Calculated properties

## Zn4MgS5 (space group R-3m)
mBEEF results
directionally averaged hole effective mass (harmonic mean): 0.614 m_e

## SrMg2SbBi (space group P3m1)
DFT (r2SCAN) results
directionally averaged hole effective mass (harmonic mean): 0.223 m_e

## NiGeO3 (space group R3c)
DFT (r2SCAN) results
remark: not the ground state
directionally averaged hole effective mass (harmonic mean): 2.315 m_e
max. atomic spin moment m_s: 1.668 μB

## AgLi5Sb2O8 (space group P-4)
DFT-PBEsol results
remark: doubtful
directionally averaged hole effective mass (harmonic mean): 5.039 m_e